InGaB2As2P2 (No. 1) | MACE-MPA-0+D3(BJ) (machine-learned potential) | energy relative to the composition-weighted average of InGaB2As4 and InGaB2P4 in their Cm forms 7.111 meV per atom